Simulation summary

* NbNiB (#63): r2SCAN meta-GGA σ_abs/V for a small spherical nanoparticle in water at λ = 400–700 nm 11 μm²/μm³, σ_abs/V for a small spherical nanoparticle in water at λ = 700–1350 nm 3.6 μm²/μm³